| crystal | space group | theory | remark | piezoelectric coefficient e15 [C/m2] | piezoelectric coefficient e24 [C/m2] | piezoelectric coefficient e31 [C/m2] | piezoelectric coefficient e32 [C/m2] | piezoelectric coefficient e33 [C/m2] |
|---|---|---|---|---|---|---|---|---|
| γ-P3N5 | Imm2 | DFT (r2SCAN) | signs depend on the cell's orientation | 0.10 | 0.61 | 0.59 | 0.49 | 0.39 |